Simulation summary

Within CCSD(T)//ωB97X-D3(BJ), the gas-phase ion-pair formation e⁻ + SeCl → Se⁺ + Cl⁻ + e⁻ (remark: not checked against measurements) is found to have a thermochemical threshold energy at 0 K of 8.67 eV. Within ωB97M-V/SMD//B3LYP-D4, the aqueous oxidation of the Si-Si bond of Si(OSiH3)(SiH3)2-SiH3 (a cluster model of silicon under its native oxide) by peracetic acid (multistep oxidation in 1 M etchant with 3 extra explicit solvent waters) (remark: this method missed its lab check) is found to have an electronic energy of the reactant complex relative to the separated reactants of -35.3 kJ/mol, an electronic energy of the first transition state relative to the separated reactants (Si-O forms and 2 H transfers) of 11.5 kJ/mol, an electronic energy of the intermediate relative to the separated reactants (adduct) of 6.4 kJ/mol, an electronic energy of the second transition state relative to the separated reactants (Si-O forms, Si-Si breaks, O-O breaks and H transfer) of 35.3 kJ/mol and an electronic energy of the product complex relative to the separated reactants of -566.4 kJ/mol. Within RPBE on rescaled rev-vdW-DF2 geometries, the CoSi(100) slab with one Pt atom substituted at the Co site 0.9 Å below its Co/Si-terminated surface (remark: the same calculation in rev-vdW-DF2 missed its lab check on pure metals; the clean slab may be magnetic) is found to have a substitution energy (Pt taken from solid Pt, Co returned to ferromagnetic solid Co) of -0.19 eV. Within HSE06 ΔSCF on r2SCAN+rVV10 geometries, a surface In atom (bonded to 3 O and 4 F; 1.9 Å below the surface's top heavy atom) of fluorinated bixbyite In$_{2}$O$_{3}$(111) slab with 10.1 F atoms per nm² of surface (remark: its lab check passed, but had no case like this; one of several forms of this termination) is found to have a core-level In 3d5/2 binding-energy shift (relative to the substrate's own line) of 0.69 eV.